Simulation summary

DFT (PBEsol) gives AgPO3 (No. 227) an average electron effective mass of 0.32 m₀. PBE+D4 gives AlSr2SbO6 (No. 225) (under an applied pressure of 5 GPa) an average electron effective mass of 0.31 m₀. LDA+SOC gives tin platinum sulfide (SnPtS4) (No. 164) an average electron effective mass of 0.39 m₀. PBE+D3(BJ) predicts that WMo3S8 (Pmm2) (+2.4% biaxial strain in the (001) plane, other dimensions held) (remark: doubtful) has an average electron effective mass of 0.77 m₀. DFT (PBEsol) gives MgCdGaAl3O8 (R3m) an average electron effective mass of 0.31 m₀. GFN1-xTB (tight binding) predicts that W2Mo2S7Se (Pm) has an average electron effective mass of 0.78 m₀. DFT (PBE) gives Y3LuO6 (R3) (+1.2% biaxial strain in the (0001) plane) an average electron effective mass of 0.47 m₀. DFT (PBEsol) predicts that GaAlO3 (R3c) (+1.6% uniaxial strain along [0001]) has an average electron effective mass of 0.32 m₀. r2SCAN meta-GGA predicts that gold rhenium oxide (AuReO4) (No. 88) (remark: doubtful: it relaxed to a cell whose proportions differ from the given one's by over 8%) has an average electron effective mass of 0.66 m₀. DFT (PBE) gives scandium indium nitride (Sc6InN7) (No. 166) (uniaxial [11-20] strain of +2.25%) (remark: doubtful: the gap is so narrow that the bands may be inverted) an average electron effective mass of 0.36 m₀. GLLB-SC predicts that TiZrHfPb3O9 (No. 156) (remark: doubtful) has an average electron effective mass of 0.51 m₀. vdW-DF-cx gives Cs3Cl2Br (No. 71) (uniaxial [100] strain of -3.6%) an average electron effective mass of 0.39 m₀. DFT (PBE) predicts that scandium aluminum oxide (ScAl3O6) (No. 8) (keeping the GaAl3O6 lattice) has an average electron effective mass of 0.45 m₀. DFT (PBEsol) gives barium mercury lead selenide (BaHgPbSe3) (No. 174) an average electron effective mass of 0.63 m₀. LDA+U gives Pb2TiHfO6 (P4/mmm) (remark: doubtful) an average electron effective mass of 0.80 m₀. r2SCAN meta-GGA predicts that GaAl6SbAs6 (Cm) (remark: doubtful) has an average electron effective mass of 0.32 m₀. DFT (PBEsol) predicts that manganese zinc oxide (MnZnO3) (No. 155) (biaxially strained by -1.5% in the (0001) plane) has an average electron effective mass of 3.06 m₀. optB88-vdW predicts that KRb2AsF6 (No. 225) (keeping the Rb2KInF6 lattice) (remark: doubtful) has an average electron effective mass of 1.27 m₀. revPBE+D3(BJ) gives ordered GaSe0.5S0.5 (No. 187) (uniaxial [1-100] strain of +2%) an average electron effective mass of 0.16 m₀. DFT (PBEsol) predicts that intermetallic LiBeBi (No. 129) has an average electron effective mass of 0.32 m₀. DFT (PBEsol) gives ordered Sc0.5Ga0.5N (No. 26) an average electron effective mass of 0.31 m₀. LAK predicts that barium nickel fluoride (BaNiF4) (No. 36) (uniaxial ε_[100] = +1.5%, ε_⊥ = 0) (remark: doubtful) has an average electron effective mass of 1.92 m₀. r²SCAN+D3(BJ)-ATM gives La2Si2O7 (No. 11) (biaxially strained by +1.5% in the (001) plane) an average electron effective mass of 0.89 m₀. vdW-DF2 predicts that SrZrO3 (Cm) has an average electron effective mass of 1.47 m₀.